DFT results

With HSE, we obtain for a Ga-site vacancy complexed with substitutional Sn on the Ga site (VGa–SnGa) in monoclinic IGZO (P2/m) (Ga and Zn ordered in rows, charge -1, spin 1/2, about C1 symmetry, nucleus: In with 6 O at 2.09 to 2.25 Å, 4.81 Å from the atom with the most spin) (remark: this charge is never the stable one) a C_Q(¹¹⁵In) of 198 MHz, a quadrupolar asymmetry parameter η_Q of 0.60 and an integrated spin magnetization in the atom's Voronoi volume of 0.000 electrons.

Calculations on the reaction Ga(CH3)3(g) → Ga(CH3)2* + CH3* (dissociative adsorption) at two bonded surface atoms (bare Si and bare Si) on H/Si(110) surface, H-covered everywhere but the reaction site (1.25 nm² cell) with HSE06-D3(BJ)//r2SCAN+rVV10 with a CCSD(T) cluster correction (remark: not checked against measurements) yield an E_ads before reaction (negative = bound) of -0.70 eV and an overall reaction energy, from the separated reactants to the product of -2.92 eV.